According to HSE06 on r²SCAN geometries, an O atom (bonded to 1 In, 1 Ga and 1 Zn; 3.31 Å from the defect) at interstitial H (charge -1; as H on metal; nearest metals Ga at 1.6 Å, Ga at 2.0 Å, In at 2.6 Å, Zn at 3.5 Å and Zn at 3.5 Å) in amorphous InGaZnO4 (cooled at 270 K/ps) (remark: such values missed their lab check; a learned potential made the glass; usually not the lowest form at this charge) has a ¹⁷O NMR quadrupolar coupling parameter C_Q of -4.50 MHz.